Calculated properties

crystal  space group  method  remark  result
CsF3Sr  R-3c, #167  DFT-r2SCAN  -  NN Sr–F separation 2.39 Å; NN Cs–F separation 3.08 Å
Ca3ZnAl  Cmcm  DFT-r2SCAN  -  hyperbolic spectral bandwidth Δ(ħω) 0.00 eV; average interband ε₂ between 800 and 2500 nm 28
C13H28N2O13  P1, #1  r2SCAN+rVV10  -  hole mass 2° off the a-axis 4.5 mₑ; hole effective mass at 3° from the normal to the ac plane 20 mₑ
Cu3Pt2Sc4  P-3m1, #164  DFT-r2SCAN  -  g(EF) 0.62 per eV per atom
CsKBa2I6  R3  r2SCAN+rVV10  -  principal component of the electric field gradient at the cesium site 3.88 ×10²¹ V/m²; electric field gradient asymmetry η at the cesium nucleus 0.00; absolute value of eQV_zz/h at the cesium nucleus 0.322 MHz; highest pure quadrupole resonance frequency of cesium 0.069 MHz; principal component of the electric field gradient at the potassium site 0.34 ×10²¹ V/m²; electric field gradient asymmetry η at the potassium nucleus 0.00
C6H5FN2O2  P21/c  r2SCAN+rVV10  -  energy separation ΔE to the next valence band 0.00 eV
BCo3La  Imma, #74  DFT-r2SCAN  -  ΔEf -0.1 eV atom⁻¹
Co2SiZn3  Fd-3m, #227  DFT-r2SCAN  -  volume per atom 12 Å3/atom
La3Au4Zn4  Immm  DFT-r2SCAN  -  average net Bader charge per La atom 1.54 e; average net Bader charge per Au atom -1.26 e; average net Bader charge per Zn atom 0.10 e
Cu2F6Na  C2/m, #12  r2SCAN shifted to the HSE06 gap  -  calculated absorption onset relative to the band gap 0.11 eV; lowest photon energy with direct absorption coefficient α_dir ≥ 10 μm⁻¹ 1.04 eV; α at 589 nm (direct transitions only) 0.00 per μm; ideal solar cell efficiency for a 0.5 μm thick absorber with direct absorption only 17.2 %
In3Sc2Zr4  C2/m, #12  DFT-r2SCAN  metallic, and in good metals electrons carry most of the heat  bulk-to-shear modulus ratio 2.67; speed of sound (longitudinal) 4.42 km s⁻¹; transverse speed of sound 2.21 km s⁻¹; average speed of sound 2.48 km s⁻¹; Debye temperature 261 K; minimal lattice thermal conductivity (k_min) 0.61 W/(m·K)
BSi3V5  P63/mcm, #193  DFT-r2SCAN  -  average net Bader charge per V atom 0.94 e; average net Bader charge per Si atom -1.16 e; average net Bader charge per B atom -1.21 e